Simulation summary

Within r²SCAN, CaC2-type barium peroxide is found to have a bandgap at 300 K computed with the r²SCAN functional of 2.35 eV. Within r²SCAN, InGe₂TaO₈ in I4̄m2 is found to have a bandgap at 300 K computed with the r²SCAN functional of 3.49 eV.